- wolframite-type ScTaO4 [P2/c]: r2SCAN volume per atom 11.7 Å3/atom
- PdSeTe [#156], selenium-site carbon, 1 in every 9 substituted: r2SCAN substitution energy E$_{sub}$ 4.61 eV
- NiSi$_4$Ti [#166]: LDA (remark: doubtful: it includes the strain energy of another functional's geometry) E$_{form}$ -0.42 eV/atom
- PdSe$_2$(001) slab [#205], 6.2 Å thin film: MACE-MPA-0 (machine-learned potential) specific surface energy 0.17 J/m2
- ordered In$_{0.75}$Ga$_{0.25}$P$_{0.5}$As$_{0.5}$ [#115], gallium-site silicon, 1 in every 4 substituted: MACE-MPA-0 (machine-learned potential) substitution energy E$_{sub}$ 1.11 eV
- NaCl-type ClCs, neutral missing chlorine atom, simulation box of 32 atoms: r2SCAN (remark: doubtful) total spin moment per cell 1 μ_B
- NbO$_4$Ti(100) slab [#119], 7.8 Å thin film: LDA N(E) within ~0.2 eV of E$_F$ 0.199 states/eV per atom
- CaCo$_2$P$_2$(100) slab [#139], 3.8 Å thin film: SevenNet-l3i5 (machine-learned potential) specific surface energy 1.32 J/m2
- ordered Cd$_{0.5}$Zn$_{0.5}$Se(11$\bar{2}$0) slab [#156], 8.2 Å thin film: PBEsol EA 4.07 eV
- Pd$_3$PtRu$_2$Si$_3$ [#38]: MACE-MPA-0 (machine-learned potential) modulus of rigidity (Hill average) 61.16 GPa, modulus of elasticity (Hill average) 165.9 GPa, ω$_{max}$(Γ) of the simulation cell 344.2 1/cm, Voigt-Reuss-Hill Poisson ratio ν$_{VRH}$ 0.356, polycrystalline longitudinal elastic wave velocity v$_l$ 5.129 km s⁻¹, v$_t$ (polycrystal) 2.424 km s⁻¹
- CuO(101) slab [#131], 5.1 Å thin film: RPBE (remark: doubtful: it includes the strain energy of another functional's geometry) specific surface energy 0.28 J/m2
- Cd$_2$MgO$_6$Zn$_3$ [#8]: PBEsol hole effective mass (harmonic mean over directions) 0.352 m0
- TaNbC [P3m1], Pb substituting for Ta, 11.1% Pb: PBE N(E) within ~0.4 eV of E$_F$ 0.368 states/eV per atom
- IrNiPt$_6$Si$_8$ [#8]: PBEsol volume per atom 14.4 Å3/atom
- ordered Ga$_{0.5}$Al$_{0.5}$P$_{0.5}$As$_{0.5}$ [#25]: r2SCANh theoretical widest band gap in the vicinity of the Fermi level 2.034 eV, theoretical E$_{LUMO}$ − E$_{HOMO}$ 2.034 eV
- chalcopyrite CuInSe$_2$: r2SCAN cell parameter a 5.804 angstrom, lattice constant c 11.67 angstrom, density 5.681 g/cm3, average nearest-neighbor distance 2.472 angstrom, minimum atomic pair distance r$_{min}$ 2.423 angstrom; vs observed: a = 5.773, c = 11.55 Å, density = 5.77 g/cm³ (chalcopyrite)